DFT results

Task: estimate the HSE06-D3(BJ)//r2SCAN+rVV10 result for the reaction O-H* + SiH3Cl → O-SiH3* + HCl (first ligand exchange) on (101)-oriented alpha-cristobalite SiO2 with a silanol number of 4.9 OH/nm2 (all single silanols) (1.63 nm² cell).
Answer: slab LUMO energy relative to vacuum after the reaction step (any gaseous product removed) -1.34 eV